Calculated properties

According to r2SCAN, CoNi2Pd2 (I4/mmm, no. 139) has a net magnetic moment μ of 0.8 μB/atom.

At the PBEsol level, A-Ce2O3 (-1.5% biaxial strain in the (11-20) plane) shows a net magnetic moment μ of 0.4 μB/atom.

At the PBEsol level, UOs2 (Fd-3m) shows a net magnetic moment μ of 0.4 μB/atom.

At the HSE06 level, Sr2HfNiO6 (P4/mmm, no. 123) (-0.75% biaxial strain in the (110) plane) shows a net magnetic moment μ of 0.0 μB/atom.